DFT (r2SCAN) run on cesium nickel bromide Cs2NiBr5 [No. 107], (100) surface plane, 7.5-Å-thick slab finished: magnetic moment = 0.12 μB per atom
DFT (PBEsol) run on Mn-Fe-Al compound MnFe5Al6 [No. 65], (010) surface plane, 12.1-Å-thick slab finished: magnetic moment = 0.53 μB per atom
HISS run on SrLaCoH6 [F-43m], (110) surface, 10.3 Å film finished: magnetic moment = 0.22 μB per atom
MS-PBEl run on titanium hafnium niobium oxide TiHf2NbO8 [No. 65] finished: magnetic moment = 0.08 μB per atom
hybrid DFT (HSE06) run on iron bismuth fluoride FeBi2F8 [No. 12] finished: magnetic moment = 0.36 μB per atom
SOGGA11 run on manganese silicide Mn3Si [No. 166] finished: magnetic moment = 1.22 μB per atom
DFT (PBEsol) run on FePtPdNi [R3m], (11-20) surface, 8.0 Å film finished: magnetic moment = 1.10 μB per atom
hybrid DFT (HSE06) run on Fe-Pt-Cu compound FePtCu2 [No. 119], (100) surface plane, 7.4-Å-thick slab finished: magnetic moment = 0.92 μB per atom
DFT (PBEsol) run on zirconium chromium germanide ZrCrGe [No. 189] finished: magnetic moment = 0.54 μB per atom
DFT (PBEsol) run on Fe-Cu-Al-Ga compound Fe2CuAl2Ga [No. 139] finished: magnetic moment = 0.05 μB per atom
TM run on Mn-Co-Ir-Ni compound Mn2CoIrNi5 [No. 8] finished: magnetic moment = 1.30 μB per atom
hybrid DFT (HSE06) run on calcium chromium oxide CaCrO3, slab cut parallel to the (001) plane, ≈8-Å-thick layer (remark: not the ground state) finished: magnetic moment = 0.40 μB per atom